Calculated properties

* ZnGa2Se2Te2 (space group C2): SevenNet-l3i5 (machine-learned potential) (remark: without LO-TO splitting) maximum zone-center phonon frequency (no LO-TO splitting) 217 cm^-1
* TiNbN2 (space group C2/m), -0.75% uniaxial strain along [010]: DFT-PBEsol first-shell N bond distance (max.) 2.187 angstrom, avg. transverse strain ε_T 0.214 %